reaction Rh(MeCp)(chd)* + O* → Rh(cyclo[CH2CHCHCHCHCH])(MeCp)* + OH* on Rh(111), chd: 1,3-cyclohexadiene by harmonic transition-state theory on r2SCAN+rVV10//rev-vdW-DF2 (remark: the same calculation in rev-vdW-DF2 missed its lab check on barriers; an adsorbate's ring lies on the surface, and has nearly left its metal; the slab's lower magnetic state isn't used) -> log10 of the reverse rate constant in s⁻¹ at 300 °C, per site at unit coverages -18.3
decomposition of surface-bound HCOOH to surface-bound CHOH and O on Ru(0001) with 2.0 coadsorbed CH2CHCHCH2 per nm², 1.02 nm² cell by harmonic transition-state theory on RPBE//rev-vdW-DF2 (remark: an adsorbed state may be short-lived) -> log10 of the reverse rate constant in s⁻¹ at 300 °C, per site at unit coverages 4.5
the reaction AlH(CH3)2* → AlH(CH3)* + CH3* on Al/Ir-terminated IrAl(110) precovered with 7.8 CH3 per nm², 1.02 nm² cell by harmonic transition-state theory on rev-vdW-DF2 (remark: this method missed its lab check on clean surfaces' barriers; the surface itself rearranges; the layer rearranges into a higher form than its reference, and a lower one may exist; the saddle has no imaginary mode on a rigid slab) -> log10 of the reverse rate constant in s⁻¹ at 300 °C, per site at unit coverages 1.1
Si2H6(ads) → SiH3SiH2(ads) + H(ads) on MoSi2(112) (tetragonal, Si termination, Br precoverage 6.5 nm⁻²), 1.24 nm² cell by harmonic transition-state theory on r2SCAN+rVV10//rev-vdW-DF2 (remark: the same calculation in rev-vdW-DF2 missed its lab check on clean surfaces' barriers; the surface itself rearranges; the layer rearranges into a higher form than its reference, and a lower one may exist; the layer has a lower arrangement that the search missed) -> log10 of the reverse rate constant in s⁻¹ at 300 °C, per site at unit coverages 3.6
splitting of adsorbed HCN into adsorbed CH and one N adatom on the Si-terminated (112) face of tetragonal WSi2 precovered with nitrogen at an areal density of 12.1 atoms/nm², 1.24 nm² cell by harmonic transition-state theory on optB88-vdW//rev-vdW-DF2 (remark: the same calculation in rev-vdW-DF2 missed its lab check on clean surfaces' barriers; the surface itself rearranges; the layer rearranges into a higher form than its reference, and a lower one may exist; the layer has a lower arrangement that the search missed; the barrier may be too high, as the path starts above the reactants' lowest state; the saddle has no imaginary mode on a rigid slab; counts from the reactant's rearranged layer; the top may be too high, as its layer is in a higher form than the reactant's; may include a further rebuilding of the surface; a lower path, on which other bonds change too, may exist; the barrier may be too low, as DFT didn't follow the whole path) -> log10 of the reverse rate constant in s⁻¹ at 300 °C, per site at unit coverages -7.9
the reaction Al(CH3CH(CH2)CH3)2(Me-amd)* → Al(CH3CH(CH2)CH3)2* + Me-amd* on Al/Cu-terminated η2-CuAl(001) (axes b < c < a), Me-amd: N,N'-dimethylacetamidinate by harmonic transition-state theory on optB88-vdW//rev-vdW-DF2 (remark: the same calculation in rev-vdW-DF2 missed its lab check on barriers; no saddle, as the path falls straight to the products) -> log10 of the reverse rate constant in s⁻¹ at 300 °C, per site at unit coverages 9.7, log10 of the reactive sticking probability at 300 °C 0.0
surface reaction O3_ads → O2_ads + O_ads on single-crystal Ir(100) by harmonic transition-state theory on rev-vdW-DF2 (remark: this method missed its lab check on barriers; it probably has a faster way to split; no saddle, as the path falls straight to the products; a reactant or product has no intact minimum) -> log10 of the reverse rate constant in s⁻¹ at 300 °C, per site at unit coverages -7.9
decomposition of adsorbed CHC to adsorbed CH and adsorbed atomic carbon on Si/Ti-terminated Ti5Si3(0001) by harmonic transition-state theory on optB88-vdW//rev-vdW-DF2 (remark: the same calculation in rev-vdW-DF2 missed its lab check on barriers; the program warned about an electronic state; an adsorbed atom has sunk below the surface) -> log10 of the reverse rate constant in s⁻¹ at 300 °C, per site at unit coverages -21.5